DFT results

Within GGA-PBEsol, a homoepitaxial Cu adatom at a close-packed step of Cu(100), Co solute atoms sitting in every other site of the step edge (remark: the same calculation in r2SCAN+rVV10 missed its lab check on metal adatoms; the added element's arrangement is assumed) is found to have an adatom adsorption energy at the lower step edge, referenced to the isolated atom (negative if bound) of -3.870 eV.

Within GGA-PBEsol, a single Ir adatom at a B step (with a triangular microfacet), with Ru in every second site of its edge, of Ir(111) (remark: the same calculation in r2SCAN+rVV10 missed its lab check on metal adatoms; the added element's arrangement is assumed) is found to have an adatom adsorption energy at the lower step edge, referenced to the isolated atom (negative if bound) of -7.445 eV.

a lone Rh adatom at an A-type step edge on the Rh(111) surface was studied in GGA-PBEsol (remark: the same calculation in r2SCAN+rVV10 missed its lab check on metal adatoms), where its adatom adsorption energy at the lower step edge, referenced to the isolated atom (negative if bound) equals -6.285 eV.

a single Ru adatom at an A step (with a square microfacet) of Ru(0001) was studied in GGA-PBEsol (remark: the same calculation in r2SCAN+rVV10 missed its lab check on metal adatoms), where its adatom adsorption energy at the lower step edge, referenced to the isolated atom (negative if bound) equals -7.396 eV.

a single Cu adatom at an A step (with a square microfacet) of Pt(111) was studied in RPBE (remark: the same calculation in r2SCAN+rVV10 missed its lab check on metal adatoms), where its adatom adsorption energy at the lower step edge, referenced to the isolated atom (negative if bound) equals -3.328 eV.